hydroxylated monoclinic HfO2(-111), with 2.3 terminal OH and 2.3 bridging OH per nm², reaction Ru(tmm)(CO)3 → RuC7H6O3* (in which the surface's O-H bond parts; Ru(tmm)(CO)3 = tricarbonyl(trimethylenemethane)ruthenium), 1.31 nm² cell, gas at 10 Pa; transition-state theory on optB88-vdW//r2SCAN+rVV10 (remark: r2SCAN+rVV10 missed its lab check on sticking probabilities); Arrhenius activation energy of the reaction from the adsorbed state (250 °C) 0.65 eV; log10 of the rate constant of the reaction from the adsorbed state in s⁻¹ (250 °C) 5.4; log10 of the reverse rate constant in s⁻¹ (250 °C) 7.8; log10 of the forward rate per site in s⁻¹, ignoring the reverse reaction (250 °C) -0.6
clean TiN(100) surface, reaction Mo(cht)(CO)3 → C10H7MoO3* + H* (by C-H scission, on the surface's metal atoms; Mo(cht)(CO)3 = tricarbonyl(cycloheptatriene)molybdenum) at a full inhibitor layer of 3-hexyne (bound by hexyne → C6H9* + ½ H2; 2.8 per nm²), less one molecule per cell,, in-plane cell area 1.78 nm²; optB88-vdW//r2SCAN+rVV10 (remark: not checked against measurements; from a constrained structure, not a true saddle; its electronic state is in doubt; other bonds change too); activation barrier (from the adsorbed state) 1.62 eV
clean Ru(0001) surface, reaction C4H11O3Si* + H2 → Si(nBu)(OH)3 + H* at a full inhibitor layer of butyltrihydroxysilane (bound by Si(nBu)(OH)3 → SiC4H11O3* + ½ H2; 5.1 per nm²), supercell area 1.57 nm², p_gas = 10 Pa; transition-state theory on r2SCAN+rVV10 (remark: this method missed its lab check on layers' densities and losses; other bonds change too); log10 of the reverse rate constant in s⁻¹ (250 °C) 11.8; Arrhenius activation energy of desorption of the gaseous product (250 °C) 1.72 eV; log10 of the prefactor of desorption of the gaseous product in s⁻¹ (250 °C) 23.1; log10 of the rate constant of desorption of the gaseous product in s⁻¹ (250 °C) 6.6
clean Cu(111) surface, bis(N,N'-diisopropylacetamidinato)cobalt adsorbed, in-plane cell area 1.48 nm²; r2SCAN+rVV10 (remark: a lower, reacted state exists; the adsorbed molecule has a nearly broken bond); change in the cell's dipole moment on adsorption (positive if its positive end points outward) 1.20 e Å; change in work function on adsorption -1.46 eV; zero-point correction to the adsorption energy 0.01 eV; harmonic entropy of adsorption (250 °C, 1 bar) -293 J/(mol K)
bare W(110), reaction [C3H4F3S]* + HfCl4 → Cl* + [C3H4F3S]HfCl3 at a full inhibitor layer of CF3C2H4SH (bound by CF3C2H4SH → C3H4SF3* + ½ H2; 6.1 per nm²), 1.48 nm² cell, gas at 10 Pa; transition-state theory on optB88-vdW//r2SCAN+rVV10 (remark: not checked against measurements; a structure isn't fully relaxed; from a constrained structure, not a true saddle; the final products' energy is unknown; with estimated vibrations); log10 of the net rate per site in s⁻¹, ignoring competing reactions (150 °C) -59.7; log10 of the net rate per site in s⁻¹, ignoring competing reactions (250 °C) -48.5; log10 of the net rate per site in s⁻¹, ignoring competing reactions (350 °C) -40.9
a-SiO2 with a surface OH coverage of 4.1 per nm², reaction O-H* + Ru(EtCp)2 → O-Ru(EtCp)* + EtCpH (Ru(EtCp)2 = bis(ethylcyclopentadienyl)ruthenium) at a full inhibitor layer of phenol (bound by phenol + OH* → C6H5O* + H2O; 4.1 per nm²), less one molecule per cell,, supercell area 1.45 nm², p_gas = 10 Pa; transition-state theory on HSE06-D3(BJ)//r2SCAN+rVV10 (remark: not checked against measurements; from a constrained structure, not a true saddle; one patch of a glass that a learned potential made; the slab has a lower form; with estimated vibrations); log10 of the rate constant of the reaction from the adsorbed state in s⁻¹ (250 °C) -50.8
a-Al2O3 with a surface OH coverage of 7.2 per nm², reaction O-H* + MoCl5 → O-MoCl4* + HCl at a full inhibitor layer of 1,2-ethanedithiol (bound by ethanedithiol + OH* → C2H5S2* + H2O; 2.7 per nm²), in-plane cell area 1.11 nm²; optB88-vdW//r2SCAN+rVV10 (remark: not checked against measurements; one patch of a glass that a learned potential made; the slab has a lower form); reaction energy (from the separated reactants to the adsorbed products) 0.02 eV
Mo(110) with a (2×1) overlayer of 0.5 ML O in threefold hollow sites, MoCl5 adsorbed on a full inhibitor layer of butanethiol (bound by BuSH → C4H9S* + ½ H2; 5.0 per nm²), in-plane cell area 1.82 nm²; optB88-vdW//r2SCAN+rVV10 (remark: not checked against measurements; the adsorbed precursor is ionized, so this holds only at about one per cell); molecular adsorption energy (negative if bound) -1.56 eV